Simulation summary

r²SCAN gives Ni substituting for Cu (site 2 of 3) in Pd4AuCu3 in P4/mmm (1 in 12) a density of states within about 0.4 eV of the Fermi level of 0.761 states/eV per atom, a spin polarisation near the Fermi level of -12.52 %, a net spin moment of the cell of 1.779 μB and a largest spin moment on one atom of 1.098 μB.
HSE gives a neutral Ni-on-Si antisite in Y2NiSi3 in P6/mmm (24-atom cell) a density of states within about 0.4 eV of the Fermi level of 0.379 states/eV per atom.
HSE predicts that P substituting for Se (P_Se) (3-fold site) in monoclinic V2Se3 in P21/m (1 in 18) (remark: doubtful: the cell isn't fully relaxed) has a density of states within about 0.4 eV of the Fermi level of 0.331 states/eV per atom.
r²SCAN gives orthorhombic V3Mn4Ga in Pmmm (remark: doubtful) a density of states within about 0.4 eV of the Fermi level of 0.487 states/eV per atom, a spin polarisation near the Fermi level of 14.25 % and a largest spin moment on one atom of 3.044 μB.
r²SCAN gives a neutral missing Zn atom (v_Zn) (site 2 of 3) in monoclinic MgAu6Zn5 in C2/m (24-atom cell) (remark: doubtful) a density of states within about 0.4 eV of the Fermi level of 0.236 states/eV per atom.
LDA predicts that tetragonal Nb3Al5 in P4/mmm has a density of states within about 0.4 eV of the Fermi level of 0.459 states/eV per atom.
SCAN+rVV10 predicts that HfW3C4 in P-1 has a density of states within about 0.4 eV of the Fermi level of 0.336 states/eV per atom.
HSE gives Co substituting for Ni in Ti5Ni4P4 in P-1 (1 in 8) a density of states within about 0.4 eV of the Fermi level of 0.472 states/eV per atom.
OFR2 predicts that In substituting for Pt in L12 TiPt3 in Pm-3m (8.33% In) has a density of states within about 0.4 eV of the Fermi level of 1.028 states/eV per atom.
HSE predicts that a neutral native Ga interstitial (Ga_i) in tetragonal La2Pt3NiGa4 in P-4m2 (30-atom cell) has a density of states within about 0.4 eV of the Fermi level of 0.467 states/eV per atom.
HSE predicts that hexagonal ordered Hf0.5Zr0.5As0.5P0.5 in P-6m2 has a density of states within about 0.4 eV of the Fermi level of 0.229 states/eV per atom.
HSE predicts that Zn substituting for Al in BaCaCuAl in R3m (1 in 7) has a density of states within about 0.4 eV of the Fermi level of 0.750 states/eV per atom.
GGA-PBEsol predicts that Ca3AlO in Pm-3m has a density of states within about 0.4 eV of the Fermi level of 0.556 states/eV per atom.
r²SCAN predicts that a neutral Au-on-Mg antisite defect (Au_Mg) in monoclinic Mg2Au3Ag4 in C2/m (36-atom cell) has a density of states within about 0.4 eV of the Fermi level of 0.261 states/eV per atom.
GGA-PBEsol predicts that Cd substituting for In (site 1 of 3) in Au4In7Bi in P-43m (1 in 14) has a density of states within about 0.4 eV of the Fermi level of 0.341 states/eV per atom.
HSE gives Ag substituting for Cu (Ag_Cu) in hexagonal HfCu2 in P6/mmm (1 in 24) a density of states within about 0.4 eV of the Fermi level of 0.407 states/eV per atom.
HSE predicts that neutral O at an interstitial site (O_i) in rhombohedral Sc2PBi in R-3m (28-atom cell) has a density of states within about 0.4 eV of the Fermi level of 0.324 states/eV per atom.
rVV10 predicts that Sc2RuZn4 in P4/nmm has a density of states within about 0.4 eV of the Fermi level of 0.313 states/eV per atom.
GGA-PBEsol predicts that Mo substituting for Sb (Mo_Sb) in monoclinic ZrSbSe in C2/m (1 in 10) has a density of states within about 0.4 eV of the Fermi level of 0.327 states/eV per atom.
GGA-PBEsol predicts that a neutral Sn-on-Ge antisite defect (Sn_Ge) (site 5 of 5) in orthorhombic SnGe11 in C222 (24-atom cell) has a density of states within about 0.4 eV of the Fermi level of 0.061 states/eV per atom.
r²SCAN predicts that orthorhombic Mg5Y3 in Cmmm has a density of states within about 0.4 eV of the Fermi level of 0.765 states/eV per atom.
GAM gives trigonal Hf6CoP2 in P31m a density of states within about 0.4 eV of the Fermi level of 0.654 states/eV per atom.
HSE predicts that a neutral O vacancy (next to 2 Nb) in LiBa3Nb2O9 in P-3m1 (45-atom cell) has a density of states within about 0.4 eV of the Fermi level of 0.393 states/eV per atom.
vdW-DF3-opt1 predicts that Sn substituting for Mg (Sn_Mg) in cubic Ba3MgO in Pm-3m (1 in 8) has a density of states within about 0.4 eV of the Fermi level of 0.895 states/eV per atom.
GGA-PBEsol predicts that Au substituting for Pt (Au_Pt) in rhombohedral Pt2Te3 in R-3c (1 in 12) has a density of states within about 0.4 eV of the Fermi level of 0.466 states/eV per atom.
rVV10 predicts that orthorhombic SrRh2SiGe in Cmme has a density of states within about 0.4 eV of the Fermi level of 0.528 states/eV per atom.
HISS gives Ta substituting for Nb in NbW6Mo in P4/mmm (1 in 4) a density of states within about 0.4 eV of the Fermi level of 0.268 states/eV per atom.
GGA-PBEsol gives Sr substituting for In in AuIn2 in Fm-3m (1 in 16) a density of states within about 0.4 eV of the Fermi level of 0.342 states/eV per atom.
r²SCAN predicts that SrMo31 in Fm-3m has a density of states within about 0.4 eV of the Fermi level of 0.574 states/eV per atom.
r²SCAN+rVV10 gives W substituting for V in VPt7Ge2 in I4/mmm (1 in 5) a density of states within about 0.4 eV of the Fermi level of 0.472 states/eV per atom, a spin polarisation near the Fermi level of 25.62 %, a net spin moment of the cell of 7.146 μB and a largest spin moment on one atom of 1.761 μB.
r²SCAN gives a neutral missing As atom (v_As) in rhombohedral Ga2NAs in R3m (28-atom cell) (remark: doubtful) a density of states within about 0.4 eV of the Fermi level of 0.095 states/eV per atom.
r²SCAN predicts that rhombohedral Mg4Au3Bi in R-3m has a density of states within about 0.4 eV of the Fermi level of 0.262 states/eV per atom.